Computed values

r2SCAN+rVV10 run on Zn3Al2Te6 (R3), neutral Al vacancy finished: change of the net moment by a vacancy = 1.79 μB
DFT (r2SCAN) run on Hf7N8 (P-1), V_N⁰ finished: change of the net moment by a vacancy = 0.00 μB
r2SCAN+rVV10 run on InSiSe3 (P-31m), V_Se⁰ finished: change of the net moment by a vacancy = 0.00 μB
DFT (r2SCAN) run on Nd5Ir2 (C2/c), V_Nd⁰ (remark: 4f moments left out) finished: change of the net moment by a vacancy = 0.00 μB
DFT (r2SCAN) run on La2HfSe5 (Pnma), V_La⁰ finished: change of the net moment by a vacancy = 0.00 μB
DFT (r2SCAN) run on Ba2ScPt7As3 (I-4m2), V_Ba⁰ finished: change of the net moment by a vacancy = 0.00 μB
DFT (r2SCAN) run on La3YO6 (Ia-3), neutral La vacancy finished: change of the net moment by a vacancy = 1 μB
DFT (r2SCAN) run on BaBi2O6 (P-31m), V_O⁰ finished: change of the net moment by a vacancy = 0.00 μB